Relaxed structures from a DFT study of interstitial H in amorphous SnO2

They can include metastable forms and reference structures, such as a clean host or a free molecule. Learned potentials proposed many of the starting structures, and made any amorphous part.

A periodic cell (HO104Sn52, charge +1), relaxed in r2SCAN:
157
Lattice="12.7129 0 0 0 12.7129 0 0 0 12.7129" pbc="T T T"
O 3.12 5.012 0.056
O 11.118 11.937 0.103
O 11.12 7.032 0.208
O 11.13 2.242 0.415
O 3.388 8.306 0.386
O 8.671 8.496 0.49
Sn 9.896 0.72 0.571
Sn 1.039 5.261 0.556
O 0.374 8.653 0.72
Sn 12.394 10.598 0.824
O 8.416 11.67 0.77
Sn 3.607 3.162 0.948
O 3.749 11.153 0.897
O 5.931 9.711 1.035
O 8.105 1.595 1.104
O 1.529 3.361 1.082
Sn 7.711 3.539 1.3
O 5.639 3.202 1.502
O 6.468 6.672 1.471
Sn 2.238 12.308 1.568
Sn 12.586 2.441 1.696
O 0.582 0.594 1.765
Sn 10.139 8.096 1.771
O 9.321 6.165 1.874
Sn 1.982 8.576 1.887
O 12.241 4.547 2.029
O 1.77 6.443 2.105
O 1.241 10.578 2.141
O 3.272 1.494 2.237
O 10.985 9.943 2.226
O 9.52 3.515 2.479
Sn 7.818 12.424 2.508
O 9.928 0.306 2.63
Sn 4.837 10.636 2.557
O 5.891 12.323 2.594
O 3.713 4.574 2.679
O 7.196 4.551 3.011
Sn 10.664 5.213 3.057
Sn 7.657 6.585 3.062
O 3.584 9.057 3.063
O 11.35 7.124 3.223
O 8.577 8.412 3.172
O 3.27 11.836 3.37
O 11.881 2.185 3.534
Sn 5.376 3.908 3.505
O 1.162 8.444 3.741
Sn 9.678 2.065 3.82
O 8.634 10.98 3.816
O 7.856 1.089 3.931
Sn 2.306 5.489 3.9
Sn 10.691 10.987 3.998
Sn 3.718 0.86 4.157
O 12.359 11.958 4.212
O 5.734 10.129 4.287
O 5.239 2.144 4.382
O 6.505 7.535 4.444
O 9.05 5.929 4.489
Sn 7.57 9.406 4.649
O 0.58 5.784 4.806
O 2.79 3.849 4.948
O 10.509 3.986 4.87
Sn 12.452 7.6 4.89
Sn 12.608 1.004 5.042
H 9.635 4.447 5.001
O 3.453 6.901 4.975
Sn 2.701 8.833 4.952
O 11.324 9.297 5.069
O 1.962 1.28 5.216
O 5.641 4.79 5.287
O 10.525 1.269 5.385
O 7.976 2.929 5.452
Sn 6.742 1.253 5.632
O 5.073 12.705 5.638
O 3.153 10.481 5.823
Sn 5.348 6.724 5.911
O 8.838 8.588 5.994
O 10.151 11.303 6.08
O 12.638 2.806 6.223
Sn 5.056 10.719 6.211
O 1.151 8.465 6.273
Sn 9.074 6.639 6.394
O 11.188 6.804 6.39
O 7.063 10.599 6.384
Sn 1.92 3.06 6.514
O 7.16 6.204 6.745
O 5.202 8.592 6.686
O 8.078 0.263 6.795
Sn 7.178 4.173 6.755
Sn 10.971 3.695 6.928
Sn 10.42 9.509 6.894
O 12.2 0.248 7.038
Sn 10.1 0.357 7.071
O 9.275 4.753 7.098
O 6.044 2.39 7.173
O 1.766 4.645 7.614
O 4.515 5.893 7.599
O 9.897 2.264 7.848
O 1.996 1.866 8.129
Sn 7.832 11.342 8.144
Sn 2.591 6.255 8.207
O 3.063 8.251 8.21
O 11.838 8.943 8.158
Sn 1.203 9.149 8.237
O 9.502 7.341 8.334
O 4.588 10.722 8.253
O 11.805 4.744 8.443
Sn 11.551 6.825 8.428
O 9.256 9.944 8.439
O 1.524 11.141 8.504
O 0.815 7.082 8.64
Sn 0.495 0.528 8.72
O 6.881 4.258 8.744
Sn 5.007 8.719 8.77
O 9.597 12.502 8.933
O 6.64 12.66 9.018
O 6.374 7.225 9.112
O 6.804 9.757 9.055
Sn 6.121 2.195 9.175
Sn 5.442 5.419 9.514
O 4.462 1.012 9.598
O 11.843 1.889 9.578
O 4.616 3.492 9.724
Sn 8.161 8.358 9.696
Sn 9.631 1.936 9.875
O 12.214 11.807 9.932
Sn 5.036 11.854 9.874
O 3.479 5.942 9.955
Sn 2.946 2.251 10.238
Sn 12.335 3.725 10.232
O 1.712 0.554 10.312
O 7.727 2.2 10.275
O 11.412 6.784 10.403
O 1.084 9.187 10.351
O 1.537 3.625 10.502
O 10.264 3.827 10.54
Sn 1.46 11.209 10.59
O 4.286 8.466 10.723
O 3.463 11.042 10.835
O 8.701 6.712 10.934
O 8.857 10.27 10.9
Sn 10.524 11.376 10.863
O 9.677 0.544 11.3
O 6.89 8.522 11.421
O 5.584 5.933 11.534
O 5.967 11.094 11.5
Sn 12.556 8.012 11.571
Sn 10.216 5.566 11.741
Sn 3.571 6.719 11.791
O 11.502 9.735 11.761
O 1.397 6.707 11.868
O 12.162 4.702 12.014
O 3.568 1.987 12.109
Sn 4.477 9.856 12.212
Sn 7.272 6.787 12.417
Sn 7.606 10.104 12.517
O 1.21 11.49 12.51
O 8.32 4.801 12.582

A periodic cell (HO104Sn52, charge +1), relaxed in HSE06:
157
Lattice="12.7129 0 0 0 12.7129 0 0 0 12.7129" pbc="T T T"
O 3.121 5.029 0.08
O 11.092 11.926 0.128
O 11.104 7.043 0.199
O 11.145 2.233 0.441
O 3.376 8.314 0.379
O 8.674 8.521 0.506
Sn 9.887 0.741 0.555
Sn 1.038 5.271 0.574
O 0.38 8.655 0.722
Sn 12.394 10.595 0.819
O 8.388 11.69 0.761
O 3.752 11.163 0.893
Sn 3.607 3.175 0.968
O 5.919 9.722 1.006
O 8.117 1.635 1.077
O 1.53 3.386 1.108
Sn 7.713 3.557 1.304
O 5.639 3.223 1.509
O 6.502 6.696 1.465
Sn 2.242 12.299 1.57
O 0.62 0.616 1.739
Sn 12.599 2.445 1.704
Sn 10.136 8.093 1.776
O 9.328 6.176 1.891
Sn 1.979 8.575 1.887
O 12.223 4.548 2.035
O 1.775 6.442 2.121
O 1.24 10.582 2.125
O 3.281 1.508 2.245
O 11.003 9.923 2.239
O 9.507 3.525 2.506
Sn 4.848 10.637 2.548
Sn 7.849 12.407 2.526
O 9.913 0.327 2.594
O 5.934 12.289 2.591
O 3.721 4.568 2.708
O 7.182 4.574 2.999
Sn 10.654 5.214 3.068
Sn 7.663 6.593 3.066
O 3.572 9.078 3.053
O 11.342 7.118 3.243
O 8.58 8.413 3.18
O 3.293 11.856 3.351
O 11.889 2.164 3.53
Sn 5.387 3.904 3.513
O 1.162 8.452 3.742
Sn 9.706 2.039 3.785
O 8.674 10.969 3.824
O 7.874 1.089 3.934
Sn 2.326 5.495 3.914
Sn 10.718 10.931 4.027
Sn 3.705 0.873 4.157
O 12.33 11.976 4.207
O 5.752 10.118 4.275
O 5.231 2.144 4.382
O 9.05 5.927 4.488
O 6.521 7.53 4.458
Sn 7.58 9.401 4.653
O 0.61 5.805 4.81
O 10.508 3.981 4.874
Sn 12.463 7.593 4.897
Sn 2.701 8.831 4.942
O 2.761 3.852 4.964
H 9.627 4.416 5.002
O 3.469 6.916 4.96
Sn 12.599 1.003 5.056
O 11.335 9.278 5.098
O 1.947 1.287 5.203
O 5.624 4.797 5.291
O 10.517 1.265 5.375
O 7.931 2.94 5.46
Sn 6.742 1.256 5.629
O 5.085 12.698 5.617
O 3.181 10.469 5.794
Sn 5.352 6.728 5.919
O 8.853 8.574 5.985
O 10.18 11.284 6.096
O 12.621 2.815 6.22
Sn 5.069 10.714 6.199
O 1.164 8.472 6.27
Sn 9.077 6.625 6.388
O 11.189 6.793 6.396
O 7.064 10.575 6.386
Sn 1.893 3.068 6.52
O 7.163 6.195 6.735
O 5.19 8.585 6.693
O 8.072 0.239 6.769
Sn 7.151 4.174 6.758
Sn 10.961 3.698 6.93
Sn 10.407 9.494 6.912
O 12.189 0.27 7.046
Sn 10.085 0.35 7.055
O 9.268 4.745 7.088
O 6.042 2.374 7.182
O 1.79 4.649 7.618
O 4.51 5.909 7.609
O 9.913 2.256 7.839
O 1.974 1.86 8.111
O 11.833 8.922 8.143
Sn 7.827 11.336 8.144
Sn 2.594 6.253 8.228
O 3.057 8.242 8.238
Sn 1.196 9.132 8.237
O 4.598 10.712 8.243
O 9.499 7.339 8.328
O 11.793 4.739 8.448
Sn 11.549 6.82 8.426
O 9.237 9.934 8.438
O 1.492 11.112 8.509
O 0.811 7.074 8.616
Sn 0.478 0.543 8.728
O 6.848 4.261 8.734
Sn 5.003 8.716 8.771
O 9.58 12.51 8.909
O 6.805 9.739 9.042
O 6.619 12.639 8.995
O 6.362 7.22 9.115
Sn 6.105 2.195 9.171
Sn 5.431 5.42 9.521
O 4.471 1.011 9.634
O 11.839 1.899 9.579
O 4.609 3.486 9.726
Sn 8.146 8.342 9.68
Sn 9.633 1.932 9.853
Sn 5.024 11.844 9.86
O 12.205 11.823 9.947
O 3.479 5.945 9.972
O 7.733 2.188 10.219
Sn 12.325 3.727 10.238
O 1.722 0.54 10.286
Sn 2.945 2.243 10.254
O 1.059 9.18 10.348
O 11.421 6.791 10.399
O 1.519 3.591 10.482
O 10.267 3.82 10.552
Sn 1.447 11.199 10.58
O 4.306 8.464 10.733
O 3.452 11.031 10.82
O 8.711 6.716 10.938
O 8.87 10.297 10.909
Sn 10.534 11.38 10.895
O 9.714 0.56 11.286
O 6.93 8.522 11.409
O 5.589 5.949 11.531
O 5.954 11.075 11.472
Sn 12.554 8.011 11.581
Sn 10.222 5.574 11.733
Sn 3.575 6.723 11.804
O 11.517 9.74 11.771
O 1.392 6.71 11.892
O 12.167 4.718 12.007
O 3.553 2.023 12.122
Sn 4.466 9.865 12.206
Sn 7.283 6.796 12.411
Sn 7.608 10.113 12.506
O 1.199 11.483 12.497
O 8.335 4.823 12.603

A periodic cell (HO104Sn52, charge +1), relaxed in r2SCAN:
157
Lattice="12.7129 0 0 0 12.7129 0 0 0 12.7129" pbc="T T T"
O 3.127 5.009 0.052
O 11.117 11.923 0.108
O 11.108 7.003 0.223
O 11.142 2.23 0.38
O 3.387 8.307 0.39
Sn 1.042 5.236 0.532
O 8.655 8.465 0.541
Sn 9.895 0.722 0.556
O 0.357 8.629 0.737
Sn 12.394 10.586 0.832
O 8.418 11.667 0.788
Sn 3.618 3.154 0.942
O 3.778 11.165 0.897
O 1.545 3.33 1.031
O 8.087 1.586 1.067
O 5.936 9.708 1.058
Sn 7.719 3.533 1.293
O 6.405 6.689 1.423
O 5.65 3.208 1.507
Sn 12.613 2.403 1.646
Sn 2.251 12.286 1.562
O 0.585 0.55 1.695
Sn 10.152 8.055 1.798
Sn 1.979 8.558 1.888
O 12.276 4.522 1.986
O 9.32 6.139 1.972
O 1.765 6.426 2.101
O 1.251 10.559 2.142
O 3.272 1.488 2.233
O 10.987 9.916 2.237
O 9.529 3.502 2.399
Sn 7.837 12.471 2.52
O 9.933 0.332 2.617
Sn 4.848 10.647 2.568
O 5.91 12.335 2.626
O 3.708 4.565 2.678
O 7.198 4.588 2.998
Sn 7.583 6.641 2.996
Sn 10.728 5.133 3.078
O 3.579 9.063 3.064
O 8.595 8.39 3.222
O 11.308 7.074 3.291
O 3.277 11.833 3.371
O 11.938 2.14 3.485
Sn 5.38 3.921 3.505
O 1.147 8.426 3.74
Sn 9.738 2.139 3.821
O 8.634 10.986 3.81
O 7.893 1.156 3.931
Sn 2.296 5.486 3.9
Sn 10.692 10.998 3.993
Sn 3.729 0.86 4.154
O 12.376 11.944 4.203
O 5.731 10.135 4.3
O 5.24 2.157 4.378
O 6.475 7.554 4.428
O 8.868 5.913 4.58
H 8.67 4.964 4.705
Sn 7.57 9.422 4.666
O 10.546 3.968 4.757
O 0.576 5.78 4.826
Sn 12.443 7.594 4.914
Sn 2.684 8.85 4.943
Sn 12.63 0.995 5.033
O 2.785 3.857 4.957
O 3.432 6.913 4.976
O 11.319 9.299 5.073
O 1.982 1.274 5.214
O 10.548 1.243 5.345
O 5.626 4.816 5.28
O 7.92 3.015 5.44
O 5.083 0.006 5.636
Sn 6.75 1.291 5.621
O 3.148 10.487 5.829
Sn 5.319 6.744 5.901
O 8.838 8.586 6.013
O 10.141 11.317 6.072
O 12.64 2.783 6.216
Sn 5.052 10.735 6.216
O 1.143 8.471 6.274
O 11.138 6.793 6.396
O 7.066 10.613 6.385
Sn 1.907 3.056 6.515
Sn 9.021 6.669 6.529
O 5.209 8.607 6.69
O 8.081 0.295 6.779
Sn 10.926 3.757 6.761
Sn 7.128 4.189 6.801
O 7.103 6.228 6.784
Sn 10.429 9.536 6.896
O 12.211 0.223 7.029
Sn 10.112 0.388 7.05
O 9.22 4.771 7.12
O 6.034 2.396 7.19
O 1.771 4.627 7.639
O 4.51 5.895 7.598
O 9.943 2.3 7.795
O 1.994 1.854 8.129
O 11.838 8.928 8.149
Sn 7.842 11.371 8.13
Sn 2.591 6.249 8.204
O 3.066 8.248 8.209
Sn 1.204 9.142 8.24
O 4.592 10.728 8.259
O 11.774 4.739 8.367
Sn 11.558 6.811 8.425
O 9.5 7.373 8.399
O 9.274 9.985 8.444
O 1.53 11.13 8.503
O 0.817 7.074 8.631
Sn 0.488 0.523 8.718
O 6.876 4.27 8.784
Sn 5.012 8.724 8.772
O 9.597 12.543 8.91
O 6.645 12.666 9.022
O 6.371 7.239 9.141
O 6.814 9.776 9.054
Sn 6.116 2.192 9.193
Sn 5.426 5.428 9.518
O 4.463 1.004 9.607
O 11.838 1.87 9.59
O 4.603 3.491 9.716
Sn 8.166 8.403 9.737
Sn 9.647 1.928 9.832
Sn 5.05 11.85 9.886
O 12.212 11.785 9.923
O 3.469 5.946 9.959
Sn 2.937 2.246 10.229
Sn 12.324 3.735 10.165
O 1.706 0.544 10.313
O 7.747 2.201 10.256
O 11.421 6.779 10.401
O 1.081 9.175 10.35
O 1.522 3.615 10.487
O 10.258 3.834 10.507
Sn 1.467 11.198 10.583
O 4.287 8.466 10.729
O 3.474 11.037 10.838
O 8.71 6.728 10.94
O 8.87 10.24 10.927
Sn 10.532 11.367 10.875
O 9.68 0.533 11.283
O 6.887 8.533 11.444
O 5.577 5.923 11.533
O 5.98 11.09 11.515
Sn 12.557 8.004 11.578
Sn 10.222 5.552 11.724
Sn 3.568 6.723 11.795
O 11.499 9.719 11.77
O 1.4 6.706 11.871
O 12.168 4.694 11.972
O 3.592 1.99 12.094
Sn 4.487 9.853 12.219
Sn 7.266 6.772 12.389
O 1.226 11.432 12.506
O 8.323 4.825 12.595
Sn 7.615 10.095 12.558

A periodic cell (HO104Sn52, charge +1), relaxed in HSE06:
157
Lattice="12.7129 0 0 0 12.7129 0 0 0 12.7129" pbc="T T T"
O 3.128 5.026 0.076
O 11.092 11.913 0.14
O 11.091 7.012 0.217
O 11.165 2.222 0.398
O 3.377 8.314 0.385
Sn 9.889 0.748 0.542
Sn 1.042 5.246 0.549
O 8.659 8.487 0.557
O 0.366 8.631 0.738
Sn 12.396 10.581 0.829
O 8.393 11.682 0.779
O 3.778 11.172 0.894
O 8.097 1.626 1.034
Sn 3.618 3.165 0.96
O 5.922 9.719 1.03
O 1.546 3.355 1.058
Sn 7.721 3.551 1.296
O 6.44 6.711 1.419
O 5.65 3.229 1.513
Sn 2.256 12.276 1.565
O 0.625 0.573 1.677
Sn 12.627 2.406 1.654
Sn 10.148 8.05 1.803
Sn 1.978 8.555 1.891
O 12.262 4.524 1.986
O 9.326 6.148 1.996
O 1.771 6.424 2.117
O 1.251 10.562 2.127
O 3.284 1.502 2.241
O 11.007 9.892 2.252
O 9.515 3.514 2.418
Sn 7.87 12.458 2.533
O 9.915 0.369 2.583
Sn 4.86 10.648 2.558
O 5.954 12.3 2.619
O 3.718 4.56 2.706
O 7.184 4.607 2.989
Sn 7.587 6.646 3.003
Sn 10.724 5.13 3.085
O 3.567 9.084 3.056
O 8.594 8.39 3.228
O 11.304 7.065 3.31
O 3.301 11.853 3.352
O 11.943 2.125 3.481
Sn 5.39 3.916 3.513
O 1.147 8.434 3.742
Sn 9.757 2.123 3.795
O 8.677 10.975 3.817
O 7.905 1.155 3.933
Sn 2.317 5.49 3.913
Sn 10.721 10.937 4.026
Sn 3.714 0.874 4.154
O 12.348 11.962 4.197
O 5.749 10.123 4.286
O 5.231 2.156 4.378
O 6.491 7.549 4.444
O 8.862 5.907 4.588
H 8.669 4.961 4.709
Sn 7.581 9.418 4.668
O 10.548 3.961 4.755
O 0.605 5.798 4.826
Sn 12.454 7.584 4.921
Sn 2.685 8.845 4.935
Sn 12.619 0.997 5.043
O 2.757 3.858 4.97
O 3.45 6.926 4.96
O 11.332 9.277 5.104
O 1.966 1.279 5.2
O 10.542 1.242 5.337
O 5.611 4.822 5.284
O 7.88 3.024 5.439
O 5.093 -0.001 5.615
Sn 6.749 1.292 5.614
O 3.175 10.474 5.801
Sn 5.324 6.747 5.91
O 8.851 8.574 6.005
O 10.173 11.298 6.087
O 12.624 2.794 6.208
Sn 5.063 10.729 6.204
O 1.157 8.472 6.272
O 11.138 6.782 6.405
O 7.065 10.589 6.385
Sn 1.88 3.065 6.52
Sn 9.021 6.659 6.53
O 8.076 0.269 6.748
O 5.194 8.599 6.696
Sn 10.912 3.755 6.759
Sn 7.107 4.189 6.799
O 7.105 6.219 6.778
Sn 10.416 9.519 6.916
O 12.2 0.246 7.035
Sn 10.099 0.382 7.033
O 9.213 4.764 7.11
O 6.039 2.381 7.195
O 1.792 4.637 7.634
O 4.505 5.911 7.609
O 9.951 2.292 7.782
O 1.971 1.851 8.111
O 11.835 8.907 8.135
Sn 7.834 11.367 8.125
Sn 2.594 6.247 8.228
O 3.06 8.239 8.239
Sn 1.198 9.124 8.242
O 4.604 10.717 8.249
O 11.76 4.733 8.374
Sn 11.558 6.804 8.425
O 9.496 7.377 8.394
O 9.257 9.985 8.442
O 1.496 11.1 8.509
O 0.814 7.066 8.613
Sn 0.47 0.537 8.724
O 6.843 4.271 8.77
Sn 5.01 8.721 8.773
O 9.577 12.559 8.886
O 6.817 9.759 9.042
O 6.622 12.647 8.996
O 6.36 7.236 9.145
Sn 6.1 2.191 9.185
Sn 5.419 5.43 9.524
O 4.471 1.003 9.641
O 11.83 1.878 9.585
O 4.596 3.485 9.714
Sn 8.158 8.398 9.73
Sn 9.646 1.917 9.809
Sn 5.038 11.841 9.873
O 12.2 11.8 9.941
O 3.472 5.947 9.976
Sn 2.936 2.24 10.242
O 7.75 2.189 10.2
Sn 12.31 3.732 10.173
O 1.713 0.53 10.286
O 1.056 9.169 10.349
O 11.426 6.79 10.399
O 1.502 3.581 10.462
O 10.259 3.824 10.523
Sn 1.454 11.19 10.575
O 4.306 8.463 10.74
O 3.462 11.027 10.824
O 8.719 6.734 10.943
O 8.885 10.251 10.935
Sn 10.542 11.367 10.914
O 9.713 0.543 11.273
O 6.921 8.533 11.438
O 5.583 5.938 11.53
O 5.967 11.072 11.487
Sn 12.556 8.002 11.588
Sn 10.227 5.561 11.715
Sn 3.573 6.725 11.807
O 11.513 9.723 11.785
O 1.396 6.708 11.894
O 12.173 4.714 11.963
O 3.574 2.027 12.104
Sn 4.476 9.861 12.212
Sn 7.276 6.779 12.384
O 1.212 11.431 12.494
O 8.337 4.847 12.615
Sn 7.616 10.101 12.551

A periodic cell (HO104Sn52, charge -1), relaxed in r2SCAN:
157
Lattice="12.7129 0 0 0 12.7129 0 0 0 12.7129" pbc="T T T"
O 3.07 5.03 0.084
O 11.111 11.964 0.146
O 11.172 7.046 0.206
O 11.148 2.303 0.416
O 3.387 8.305 0.395
O 8.736 8.463 0.459
Sn 9.922 0.793 0.608
Sn 0.95 5.311 0.607
O 0.391 8.685 0.729
O 8.452 11.586 0.814
Sn 12.385 10.62 0.866
O 3.74 11.16 0.902
O 8.066 1.53 1.024
Sn 3.507 3.178 0.984
O 1.484 3.417 1.141
O 5.922 9.721 1.058
O 6.454 6.785 1.415
O 5.461 3.092 1.497
Sn 2.226 12.319 1.585
O 0.549 0.592 1.672
Sn 12.565 2.459 1.742
Sn 10.168 8.068 1.795
O 9.379 6.167 1.901
Sn 1.988 8.589 1.9
O 12.17 4.569 2.071
O 1.756 6.462 2.136
O 1.245 10.598 2.171
O 3.167 1.486 2.269
O 10.999 9.931 2.268
Sn 7.84 12.496 2.469
O 9.899 0.422 2.646
O 9.438 3.553 2.563
H 8.461 3.929 2.63
Sn 4.844 10.666 2.561
O 5.908 12.34 2.58
O 3.754 4.612 2.737
O 7.232 4.581 2.917
Sn 7.642 6.57 2.989
O 8.552 8.434 3.121
O 3.595 9.068 3.07
Sn 10.624 5.209 3.239
O 11.379 7.123 3.265
Sn 5.488 3.885 3.419
O 3.29 11.845 3.384
O 11.946 2.15 3.565
O 1.168 8.481 3.757
O 8.641 11.009 3.829
Sn 2.342 5.473 3.924
O 7.829 1.075 3.964
Sn 9.59 2.191 3.997
Sn 10.677 10.976 4.053
Sn 3.703 0.883 4.17
O 12.372 11.911 4.225
O 5.736 10.147 4.292
O 5.236 2.153 4.387
O 6.5 7.539 4.409
O 9.033 5.991 4.46
Sn 7.574 9.406 4.609
O 10.621 3.919 4.86
O 0.651 5.817 4.866
Sn 12.473 7.611 4.907
Sn 12.61 0.97 5.05
O 2.741 3.796 4.952
O 3.467 6.905 4.994
Sn 2.719 8.834 4.959
O 11.307 9.279 5.119
O 10.525 1.121 5.333
O 1.969 1.226 5.257
O 5.674 4.766 5.266
O 8.012 2.895 5.466
Sn 6.721 1.231 5.633
O 5.051 12.707 5.664
O 3.154 10.485 5.83
Sn 5.374 6.716 5.883
O 8.8 8.582 5.978
O 10.123 11.258 6.143
Sn 5.058 10.716 6.214
O 12.639 2.715 6.307
Sn 9.082 6.614 6.344
O 1.165 8.484 6.281
O 11.214 6.747 6.364
O 7.058 10.611 6.392
Sn 1.901 3.023 6.533
Sn 7.203 4.187 6.732
O 5.194 8.591 6.682
O 8.079 0.28 6.815
Sn 10.949 3.754 6.823
O 7.159 6.221 6.753
Sn 10.368 9.447 6.939
O 12.21 0.175 7.05
Sn 10.119 0.344 7.078
O 6.065 2.396 7.166
O 9.238 4.771 7.156
O 4.52 5.901 7.585
O 1.815 4.595 7.663
O 9.948 2.27 7.8
O 2.021 1.827 8.15
Sn 7.82 11.37 8.137
Sn 2.596 6.249 8.191
O 9.552 7.427 8.237
O 3.058 8.252 8.215
O 11.843 8.933 8.161
Sn 1.195 9.145 8.24
O 4.572 10.733 8.257
O 11.807 4.739 8.395
Sn 11.552 6.806 8.411
O 9.225 9.967 8.477
O 1.519 11.134 8.52
O 0.82 7.068 8.609
Sn 0.494 0.508 8.727
O 6.867 4.253 8.735
Sn 4.995 8.724 8.77
O 9.592 12.537 8.948
O 6.637 12.683 9.034
O 6.365 7.249 9.114
O 6.773 9.797 9.074
Sn 6.111 2.205 9.166
Sn 5.436 5.433 9.498
O 4.471 1.01 9.64
O 11.866 1.872 9.585
O 4.598 3.493 9.707
Sn 8.158 8.424 9.711
Sn 9.682 1.925 9.835
Sn 5.041 11.842 9.89
O 3.472 5.95 9.951
O 12.2 11.796 9.954
Sn 2.927 2.242 10.237
Sn 12.326 3.74 10.203
O 1.707 0.534 10.326
O 7.746 2.218 10.288
O 1.07 9.178 10.35
O 11.434 6.779 10.388
O 1.522 3.617 10.492
O 10.274 3.815 10.498
Sn 1.452 11.196 10.605
O 4.274 8.461 10.728
O 8.742 6.819 10.839
O 3.46 11.027 10.841
O 8.843 10.298 10.927
Sn 10.516 11.398 10.923
O 9.7 0.582 11.32
O 5.586 5.907 11.519
O 6.869 8.529 11.453
O 5.965 11.107 11.525
Sn 12.542 8.026 11.585
Sn 10.21 5.585 11.746
Sn 3.556 6.708 11.803
O 11.498 9.756 11.79
O 1.38 6.724 11.889
O 12.154 4.709 11.998
O 3.522 2.013 12.12
Sn 4.49 9.846 12.225
Sn 7.323 6.752 12.383
O 8.397 4.905 12.474
O 1.21 11.456 12.522
Sn 7.623 10.062 12.571
Sn 7.068 3.045 12.709

A periodic cell (HO104Sn52, charge -1), relaxed in HSE06:
157
Lattice="12.7129 0 0 0 12.7129 0 0 0 12.7129" pbc="T T T"
Sn 7.028 3.027 0.032
O 3.074 5.042 0.1
O 11.16 7.07 0.188
O 11.089 11.961 0.186
O 11.167 2.304 0.442
O 3.383 8.309 0.389
O 8.735 8.472 0.47
Sn 9.923 0.823 0.608
Sn 0.949 5.318 0.613
O 0.404 8.691 0.728
O 8.447 11.569 0.832
Sn 12.385 10.615 0.871
O 3.737 11.166 0.902
O 8.05 1.501 1.004
Sn 3.496 3.183 0.999
O 5.905 9.729 1.036
O 1.48 3.434 1.149
O 6.492 6.79 1.397
O 5.434 3.083 1.531
O 0.577 0.606 1.647
Sn 2.226 12.309 1.592
Sn 12.579 2.458 1.759
Sn 10.163 8.059 1.799
O 9.384 6.172 1.923
Sn 1.989 8.581 1.899
O 12.16 4.568 2.071
O 1.757 6.457 2.143
O 1.243 10.599 2.163
O 3.157 1.491 2.277
O 11.017 9.902 2.286
Sn 7.867 12.492 2.477
O 9.877 0.489 2.632
O 9.406 3.557 2.593
Sn 4.851 10.666 2.554
O 5.946 12.305 2.57
H 8.444 3.938 2.663
O 3.753 4.612 2.758
O 7.2 4.596 2.94
Sn 7.642 6.571 2.987
O 8.55 8.429 3.123
O 3.583 9.085 3.061
Sn 10.618 5.202 3.24
O 11.374 7.111 3.28
Sn 5.473 3.883 3.443
O 3.31 11.861 3.37
O 11.981 2.145 3.576
O 1.17 8.478 3.755
O 8.685 10.997 3.841
Sn 2.36 5.477 3.936
O 7.822 1.059 3.979
Sn 9.569 2.184 4.006
Sn 10.702 10.899 4.101
Sn 3.685 0.891 4.172
O 12.336 11.918 4.234
O 5.752 10.137 4.281
O 5.22 2.148 4.394
O 6.51 7.531 4.416
O 9.034 5.983 4.455
Sn 7.581 9.402 4.604
O 10.617 3.904 4.858
O 0.68 5.826 4.86
Sn 12.485 7.594 4.908
Sn 2.72 8.824 4.948
O 2.723 3.796 4.963
O 3.488 6.914 4.979
Sn 12.6 0.968 5.06
O 11.313 9.242 5.161
O 10.52 1.123 5.334
O 1.959 1.228 5.252
O 5.66 4.766 5.287
O 7.988 2.893 5.463
Sn 6.712 1.223 5.635
O 5.058 12.697 5.65
O 3.177 10.468 5.8
Sn 5.385 6.721 5.894
O 8.806 8.568 5.956
Sn 5.065 10.707 6.205
O 10.148 11.222 6.183
O 12.631 2.722 6.305
Sn 9.097 6.6 6.328
O 11.236 6.704 6.349
O 1.181 8.482 6.275
O 7.055 10.591 6.396
Sn 1.882 3.031 6.537
Sn 7.195 4.187 6.727
O 7.173 6.212 6.738
O 5.184 8.587 6.688
O 8.08 0.258 6.788
Sn 10.941 3.746 6.82
Sn 10.34 9.404 6.976
O 12.205 0.194 7.058
Sn 10.115 0.329 7.069
O 9.234 4.759 7.14
O 6.075 2.387 7.166
O 1.847 4.607 7.647
O 4.522 5.926 7.6
O 9.963 2.256 7.793
O 2.007 1.826 8.137
O 11.851 8.915 8.145
Sn 7.81 11.377 8.129
Sn 2.605 6.248 8.215
O 9.595 7.445 8.18
O 3.051 8.248 8.24
Sn 1.191 9.135 8.236
O 4.562 10.729 8.244
O 11.802 4.728 8.394
Sn 11.568 6.794 8.391
O 9.178 9.946 8.486
O 1.486 11.115 8.527
O 0.827 7.061 8.589
Sn 0.486 0.516 8.733
O 6.839 4.262 8.715
Sn 4.983 8.729 8.77
O 9.572 12.536 8.928
O 6.602 12.671 8.992
O 6.358 7.268 9.11
O 6.748 9.818 9.08
Sn 6.099 2.207 9.153
Sn 5.44 5.446 9.501
O 11.865 1.872 9.581
O 4.479 1.011 9.67
O 4.6 3.49 9.704
Sn 8.129 8.464 9.717
Sn 9.682 1.921 9.816
Sn 5.029 11.833 9.876
O 3.481 5.953 9.967
O 12.19 11.811 9.975
Sn 2.93 2.238 10.242
O 7.752 2.188 10.212
Sn 12.317 3.731 10.205
O 1.716 0.524 10.305
O 1.047 9.177 10.345
O 11.451 6.794 10.371
O 1.508 3.588 10.463
O 10.282 3.804 10.493
Sn 1.438 11.19 10.602
O 4.285 8.465 10.737
O 8.762 6.885 10.794
O 3.447 11.02 10.828
O 8.852 10.325 10.948
Sn 10.525 11.407 10.967
O 9.739 0.6 11.317
O 5.602 5.934 11.507
O 6.884 8.546 11.455
O 5.945 11.108 11.509
Sn 12.546 8.032 11.592
Sn 10.229 5.625 11.703
Sn 3.57 6.71 11.815
O 11.512 9.767 11.807
O 1.38 6.729 11.91
O 12.158 4.734 11.978
O 3.52 2.052 12.122
Sn 4.479 9.858 12.218
O 8.455 4.997 12.443
Sn 7.357 6.776 12.369
O 1.198 11.45 12.516
Sn 7.619 10.069 12.578
